Formula; Space group; Functional; E_f [eV/atom]
Cs2Zn(SO4)2·6H2O; P21/c; DFT (r2SCAN); -1.4
MnCoNiSi; F-43m; DFT (r2SCAN); -0.5
tetragonal SrRhZnGe2; I-4m2, no. 119; DFT (r2SCAN); -0.5
orthorhombic WMo2Cr3; Cmmm, no. 65; DFT (r2SCAN); 0.2
orthorhombic La4SnGeO; Cmcm, no. 63; DFT (r2SCAN); -1.5
Li2BaGeSe2S2; C2; DFT (r2SCAN); -1.4
rhombohedral ordered NaIn0.75Al0.25Se2; R-3m, no. 166; DFT (r2SCAN); -1.0
tetragonal NbVGe2Sb2; P4mm, no. 99; DFT (r2SCAN); -0.3
LaYMg17; R3m; DFT (r2SCAN); -0.1
monoclinic Ce2Br2Cl3; C2/m, no. 12; r2SCAN+U; -2.5
orthorhombic Ba2Pd4Al3; Cmce, no. 64; DFT (r2SCAN); -0.6
cubic Co10AlB3; Fm-3m, no. 225; DFT (r2SCAN); -0.1
trigonal HfV3C2As2; P3m1, no. 156; DFT (r2SCAN); -0.7
cubic Ta3Ga2C; P4_132, no. 213; DFT (r2SCAN); -0.4
monoclinic Zr3Zn2Al4; C2/m, no. 12; DFT (r2SCAN); -0.5
triclinic Tl2MgPu3O12; P-1, no. 2; r2SCAN+U; -2.2